Calculated properties

Pd3Co3Fe2 (space group #156) by SevenNet-0 (machine-learned potential) (remark: without LO-TO splitting) => top zone-centre optical mode 275 cm-1